Calculated properties

[r2SCAN+U+rVV10] trigonal VMnLiI6 (space group #149): formation energy = -0.80 eV per atom